Calculated properties

Q: What does HSE06 give for Cs10CrO5(N3)5F (P1)?
A: The computed minimum direct energy gap is 1.65 eV and the computed energy gap including spin-orbit interaction is 1.65 eV.

Task: estimate the HSE06 result for tetragonal LiBa$_4$OsO$_4$(BO$_3$)$_2$ (No. 121).
Answer: computed electronic band gap 2.47 eV

Task: estimate the HSE06 result for rhombohedral LuAl$_3$C$_3$ (No. 148).
Answer: volume per atom 12.8 Å^3/atom

Task: estimate the r²SCAN result for orthorhombic Mn$_3$AlAs$_3$ (No. 20).
Answer: maximum local magnetic moment 4.09 μ_B and spontaneous magnetization 0.08 T

Task: estimate the r²SCAN result for monoclinic Sr$_2$B (No. 10).
Answer: volume per atom 37.7 Å^3/atom

Task: estimate the r²SCAN+rVV10 result for trigonal GaTiAsO$_6$ (No. 163).
Answer: volumetric mass density 5.68 g/cm³, energy relative to competing phases 155 meV/atom and energy of cohesion 5.23 eV/atom

Task: estimate the r²SCAN+rVV10 result for InVTe3 (Pc) (remark: the magnetic order is undecided).
Answer: net magnetization 0.00 μB/atom

Task: estimate the HSE06 result for Hg2CdI4 (I-42m).
Answer: computed minimum direct energy gap 1.88 eV and computed energy gap including spin-orbit interaction 1.83 eV